With r²SCAN+D3(BJ)-ATM, we obtain for a neutral Mg-on-Ga antisite (site 2 of 2) in Mg3Ga2Si3N8 in P-4 (32-atom cell) a total spin magnetic moment of the cell of 1 Bohr magnetons and a highest spin magnetic moment among all atomic sites of 0.107 Bohr magnetons. With DFT (LDA), we obtain for the (001) face of orthorhombic NbPtSi in No. 62 (7.4 Å thick film) a calculated band gap of 0.00 eV. Calculations on the (100) face of orthorhombic La2TaN3O in No. 71 (7.9 Å thick film) with hybrid DFT (HSE06) yield an average distance from each atom to its closest neighbor of 2.134 Å, a distance between the top and bottom atomic planes of the slab of 6.427 Å and a min. internuclear distance of 1.963 Å. Calculations on a sheet of Hf4S7Se in Cm (1 layer) with rVV10 (remark: doubtful) yield an effective mass of electrons of 0.44 m_e.